## CHf4O3 (Pm-3m)
PBEsol results
Hill-averaged Poisson ratio: 0.343
longitudinal sound velocity vl (polycrystalline): 4.940 km/s
polycrystalline transverse sound velocity: 2.414 km/s
Debye temperature (elastic): 355.8 K

## intermetallic Ba2SrAu (Amm2)
PBEsol results
Hill-averaged Poisson ratio: 0.273
longitudinal sound velocity vl (polycrystalline): 2.349 km/s
polycrystalline transverse sound velocity: 1.312 km/s
Debye temperature (elastic): 122.3 K

## V6RhSi (Pm-3)
r2SCAN results
Hill-averaged Poisson ratio: 0.294
longitudinal sound velocity vl (polycrystalline): 7.217 km/s
polycrystalline transverse sound velocity: 3.898 km/s
Debye temperature (elastic): 549.0 K

## WGa3 (Pmm2)
PBEsol results
Hill-averaged Poisson ratio: 0.339
longitudinal sound velocity vl (polycrystalline): 4.498 km/s
polycrystalline transverse sound velocity: 2.223 km/s
Debye temperature (elastic): 299.3 K

## MgSc3N (Pm-3m)
PBEsol results
Hill-averaged Poisson ratio: 0.252
longitudinal sound velocity vl (polycrystalline): 7.346 km/s
polycrystalline transverse sound velocity: 4.231 km/s
Debye temperature (elastic): 534.1 K

## Br7IMg2V2 (Cm)
HSE06+D3(BJ) results
remark: not the ground state
Hill-averaged Poisson ratio: 0.258

## magnesium scandium carbide (MgSc3C) (Pm-3m)
LDA results
Hill-averaged Poisson ratio: 0.252
longitudinal sound velocity vl (polycrystalline): 7.401 km/s
polycrystalline transverse sound velocity: 4.264 km/s
Debye temperature (elastic): 533.6 K

## Ca4LiN6P3 (Im-3m)
PBEsol results
Hill-averaged Poisson ratio: 0.265
longitudinal sound velocity vl (polycrystalline): 6.488 km/s
polycrystalline transverse sound velocity: 3.669 km/s
Debye temperature (elastic): 499.8 K